Formula; Symmetry; Functional; Remark; Relative energy vs. Pmn21 ordering [meV atom⁻¹]
ordered Mg0.25Zn0.75S; Pmc21; PBE+D4; doubtful: it includes the strain energy of another functional's geometry; 1.545